| Compound | Symmetry | System | Theory | Remark | Surface energy [J/m²] |
|---|---|---|---|---|---|
| GeI₂Cl | C2/m | (20-1) surface | r²SCAN+rVV10 | - | 0.1 |
| Ba3N | P63/mcm | (11-20) surface | r²SCAN+rVV10 | - | 0.3 |
| ErCo₂Si₂ | I4/mmm | (001) surface, spin polarisation off | DFT-r2SCAN | - | 1.9 |
| Ba₈LaRh₇F₄₀ | P-1 | (1-10) surface | DFT-r2SCAN | perhaps lowered by a distortion | 0.5 |
| FeCo₂ | P-3m1 | (01-11) surface | DFT-r2SCAN | - | 2.5 |
| Bi₄SnS₇ | P-3m1 | (0001) surface | r²SCAN+rVV10 | - | 0.1 |
| LaMg4Cu2 | P42/mnm | (211) surface | DFT-r2SCAN | - | 0.9 |
| Ba₅(PO₄)₃Cl | P6₃/m | (11-20) surface | DFT-r2SCAN | - | 0.7 |
| NaHf4N5 | I4/m | (310) surface | DFT-r2SCAN | - | 1.4 |
| Nb₅Mo | C2/m | (100) surface | DFT-r2SCAN | - | 2.6 |
| BaPb₂As₂ | R-3m | (0001) surface | r²SCAN+rVV10 | - | 0.2 |
| Hf7N | R-3 | (3-2-12) surface | DFT-r2SCAN | - | 1.7 |
| Nb2Cu3Ga | P63/mmc | (11-21) surface | DFT-r2SCAN | - | 2.1 |
| TiRhSi | Pnma | (110) surface | DFT-r2SCAN | - | 2.4 |
| Sr₂Pt₃In₄ | P-62m | (0001) surface | DFT-r2SCAN | - | 0.9 |
| Sc₂MgO | R-3m | (10-17) surface | DFT-r2SCAN | - | 1.2 |
| KLi₆TaO₆ | R-3m | (10-11) surface | r²SCAN+rVV10 | may be polar | 1.2 |
| Mg₁₆NS₁₅ | Fmm2 | (010) surface | DFT-r2SCAN | perhaps lowered by a distortion | 0.8 |
| Ti₅Al₂CN₂ | R-3m | (01-12) surface | DFT-r2SCAN | - | 1.9 |
| Nb5Si2As | I4/mcm | (105) surface | r²SCAN+rVV10 | - | 2.6 |
| Rb3SnBr6 | R-3 | (01-12) surface | DFT-r2SCAN | - | 0.1 |
| ScInSe₃ | R3m | (10-14) surface | r²SCAN+rVV10 | - | 0.7 |
| Pd3Ge | I4/mcm | (301) surface | RPBE | - | 1.1 |
| AgTe2 | C2/m | (10-1) surface | r²SCAN+rVV10 | - | 0.4 |